DFT results

r2SCAN ΔSCF on r2SCAN+rVV10 geometries run on W(110) (clean surface), Br atom (in Br4Hf; bonded to Hf, and to 3 W of the surface; one of 2 alike) of reacted HfBr4 (split into Br2Hf (on W) and 2 × Br (on W)), surface coverage 0.88 nm⁻² (remark: not checked against measurements; other products may be lower) finished: Br 3d5/2 BE shift (after adding the work function of the surface without adsorbates, reference: Br attached to Hf in HfBr4 vapor) = -1.29 eV, Br 3d5/2 binding-energy shift excluding final-state relaxation, relative to Br bound to Hf in gaseous HfBr4 and aligned to the vacuum level by adding the adsorbate-free work function = 1.52 eV, final-state term of ΔBE(Br 3d5/2) vs. Br bonded to Hf in gas-phase HfBr4, after adding the work function Φ of the adsorbate-free surface = -2.81 eV
r2SCAN+rVV10 + spin-orbit coupling run on S on Zr's site in free-standing monolayer 1T-ZrS2 (remark: one charge is never the lowest in HSE06 (negative U); such values missed their lab check) finished: trap level Et − Ev (1−/2−) = 1.43 eV, trap depth Ec − Et (1−/2−) = 0.06 eV, charge-state transition energy E(-1/-2) on the absolute vacuum scale = -5.33 eV
PBEsol (partly with r2SCAN force constants) + T-matrix and Boltzmann transport run on zinc-blende gallium monophosphide [F-43m], C_P defect, q = -1, defect density 1×10²⁰ cm⁻³, without phonon-carrier scattering (remark: the same calculation in r2SCAN missed its lab check on dopants that give free carriers; the defect's scattering is probably a little low) finished: lattice thermal conductivity κL at 200 K = 109 W/m·K, lattice thermal conductivity κL at 400 K = 51.6 W/m·K, lattice thermal conductivity κL at 600 K = 32.5 W/m·K
a collision-limit estimate on CCSD(T)//PBE0-D3(BJ) run on gas-phase reaction BiCl2(NHtBu) → BiCl2 + NHtBu (remark: not checked against measurements) finished: upper bound on log10(k∞/s⁻¹) at 200 °C = -4.9, upper bound on log10(k∞/s⁻¹) at 300 °C = -0.6, upper bound on log10(k∞/s⁻¹) at 400 °C = 2.5
GGA-PBEsol run on TiC (titanium(IV) carbide) [Fm-3m], H randomly substituted for C, 24% of C sites, equivalent to 12.0 per 100 total lattice sites finished: RMS atomic displacement from lattice sites = 0.07 Å, largest principal strain against the perfect crystal at equal volume (in any cell, uncertain by up to 2 points) = 0.3 %
LC-ωPBE-D3(BJ)/SMD//B3LYP-D4 run on aqueous cleavage of the Si-O bond of Si(OH)2-O in the ring Si(OH)2O(Si(OH)2O)3 (a cluster model of SiO2) by HF with H3O⁺, associative route in 1 M pre-associated etchant with 3 extra explicit solvent waters (remark: this method missed its lab check; in ωB97M-V/SMD it lies below a neighboring minimum, so is no barrier from that side) finished: Gibbs free energy of the second transition state (H transfer) relative to the separated reactants at 25 °C = 29.2 kJ mol⁻¹, G(TS4) − G(separated reactants) for Si-O cleavage at 25 °C = 36.0 kJ mol⁻¹
harmonic transition-state theory on r2SCAN+rVV10//rev-vdW-DF2 run on amidine formation on Ru(0001) via Me-amd(ad) + NH3(ad) → HMe-amd(ad) + NH2(ad), HMe-amd: N,N'-dimethylacetamidine, Me-amd: N,N'-dimethylacetamidinate (remark: the same calculation in rev-vdW-DF2 missed its lab check on barriers) finished: log10 of the forward rate constant in s⁻¹ at 200 °C, per site at unit coverages = 3.7, log10 of the forward rate constant in s⁻¹ at 300 °C, per site at unit coverages = 4.8, log10 of the forward rate constant in s⁻¹ at 400 °C, per site at unit coverages = 5.7, log10 of the reverse rate coefficient in s⁻¹ per surface site at 300 °C, for unit coverages of the reacting species = 8.5
HSE06 (partly with r2SCAN force constants) + T-matrix and Boltzmann transport run on alpha-gallia, Mo_Ga defect, direction-averaged, defect charge +3, carrier-phonon scattering not included (remark: the same calculation in r2SCAN missed its lab check on dopants that give free carriers; the defect's scattering is probably a little low; the change in the bonds probably reaches beyond the atoms calculated) finished: threshold defect concentration (10% decrease in lattice thermal conductivity κ_lat, 300 K) = 5.2e+19 per cm³, threshold defect concentration (50% decrease in lattice thermal conductivity κ_lat, 300 K) = 8.9e+20 per cm³
r2SCAN+rVV10 run on freestanding (100)-oriented film of rocksalt MgO (Fm-3m, 9 cation layers thick), bare surfaces (remark: not checked against measurements; the k-mesh can miss a band edge) finished: E_vac − E_CBM(bulk) averaged over both faces = -0.27 eV
r2SCAN-D4//ωB97X-D3(BJ) run on the gas-phase protolysis Co(CH2CHCH2)(CO)3 + HCl → CoCl(CO)3 + CH3CHCH2 (remark: the same calculation in ωB97M-V missed its lab check on activation energies) finished: Δ‡H at 298 K (triplet PES, referenced to separated reactants) = 120.9 kJ mol⁻¹
HSE run on Ga dangling bond (backed by three As) with added F near the interface of Al2O3 on In0.5Ga0.5As(110), 1.1 Å below interface 1 on the In0.5Ga0.5As side, top Al2O3/In0.5Ga0.5As(110) interface (remark: one site in one model; the passivant also bonds to other atoms) finished: integrated spin density in charge state 0 = 0.00 μ_B, length of the shortest bond formed by the F atom, with Al, charge state 0 = 1.827 Å, atomic charge of F in the intrinsic atomic orbital basis, charge state 0 = -0.51 e
GGA-PBEsol run on Al substituting for Sc at the Σ11 (113)[1-10] symmetric tilt grain boundary in L12 Al3Sc, one antisite atom per 1.11 nm² (remark: not checked against measurements) finished: E_seg,min (from a substitutional site in bulk Al3Sc, negative if bound) = -0.93 eV
r2SCAN+rVV10 run on (benzene)(1,3-cyclohexadiene)ruthenium adsorbed on amorphous SiO2 with 4.1 Si-CH3 per nm², coverage 0.69 per nm², intact (remark: one small patch, and a learned potential made the glass) finished: q_ads (Bader, net) = 0.01 e, adsorption-induced vacuum level shift = 0.02 eV
ωB97M-V//ωB97X-D3(BJ) run on gas-phase dissociation Si(iBu)F3⁻ → SiF3⁻ + iBu (remark: not checked against measurements; the ion is at best metastable; a dipole-bound anion wouldn't show in this basis) finished: dissociation energy at 0 K = 0.89 eV
r²SCAN run on Al3Ru2 [I4/mmm], migration of the N interstitial, highest saddle point for diffusion in the (001) plane, N coordinated by 3 Al and 1 Ru (remark: rough, from a coarse k-mesh) finished: V_rel = 9.6 Å3
HSE06 on r2SCAN+rVV10 geometries run on tetragonal (P42/nmc) HfO2 with Y on 6.25% of the cation sites and compensating vacancies on 1.56% of the O sites, clamped to the polar phase's (111) plane at +1% biaxial strain, in its own lowest orientation, one quasi-random Hf30Y2O63 cell (remark: not checked against measurements; the tetragonal cell is distorted, and is tetragonal only on average) finished: calculated Eg (counting any defect levels) = 6.05 eV
optB88-vdW//r2SCAN+rVV10 run on amorphous HfO2 with 6.7 OH per nm², reaction O-H* + HfCl4 → O-HfCl3* + HCl at a full inhibitor layer of (dimethylamino)trimethylsilane (bound by SiMe3(NMe2) + H* → SiC3H9* + C2H7N; 2.5 per nm²), less one molecule per cell,, 1.19 nm² cell (remark: not checked against measurements; from a constrained structure, not a true saddle; one patch of a glass that a learned potential made; the products lie above the transition state) finished: ETS relative to the separated reactants = -1.02 eV, shift of the transition-state energy by the inhibitor, inhibited less uninhibited surface, each at its best site = 0.47 eV
PBEsol on r2SCAN geometries run on TiSi2 (titanium disilicide) [Fddd], Ni diffusion via vacancies, substitutional on the Si site, paired with V_Si, lattice parameters a < b < c (remark: the same calculation in r2SCAN missed its lab check) finished: activation energy of diffusion at a fixed vacancy concentration = 0.40 eV
PBEsol on HSE06 geometries run on Al2O3 on Si(001) with an interfacial SiO2 layer, model's 4 O atoms bonded to one Al and one Si in the amorphous Al2O3 in a stack (remark: atoms' shifts narrowly missed their lab check; one small model of the interface; includes this model's interface dipole) finished: average initial-state O 1s core-level shift relative to the mean binding energy inside the amorphous SiO2 on the top surface of the channel = -0.33 eV, lowest initial-state O 1s chemical shift referenced to the average binding energy in the interior of the amorphous SiO2 on the upper channel surface = -0.59 eV, highest initial-state ΔEB(O 1s) relative to the mean EB inside the amorphous SiO2 layer on the upper side of the channel = -0.11 eV
B2GP-PLYP-D3(BJ)//ωB97X-D3(BJ) run on gas-phase dissociative ionization e⁻ + TaCl2(OMe) → TaCl(OMe)⁺ + Cl + 2 e⁻ (remark: not checked against measurements) finished: thermochemical threshold Eth(0 K) = 11.88 eV
DFT-LDA run on wurtzite GaN doped with 16.7% Sc on the cation sites, with the dopants aligned in continuous columns along the c axis, stress-free Ga40Sc8N48 supercell, coherent polarization reversal via the layered hexagonal structure (remark: the same calculation in r2SCAN+rVV10 missed its lab check; real films switch at far lower fields) finished: homogeneous-switching coercive field from the path's steepest slope, forward = 32.9 MV/cm, homogeneous-switching coercive field from the path's steepest slope, backward = 32.8 MV/cm
DD-r2SCAN run on 3C-carborundum, Zn_Si defect, energetically preferred configuration in each charge state (remark: not checked against measurements) finished: lowest principal elastic dipole moment at charge 0 (positive sign: defect expands the lattice) = 5.1 eV, intermediate eigenvalue of the elastic dipole tensor in charge state 0 (positive for lattice expansion) = 5.2 eV, highest principal component of the elastic dipole tensor, P_max (charge state 0, positive for expansion of the host) = 12.3 eV
PBE0-D3(BJ) run on gaseous Ti(OMe)3(OtBu) finished: central-atom-to-ligand Ti-O distance = 1.790 Å, intrinsic atomic orbital charge on the central Ti = 1.50 e, q(Ti) of the central atom from Bader analysis = 2.32 e
B2GP-PLYP-D3(BJ)//ωB97X-D3(BJ) run on gas-phase dissociation Hf(NMe2)(OH) → Hf(OH) + NMe2 (remark: not checked against measurements) finished: dissociation energy at 0 K = 4.04 eV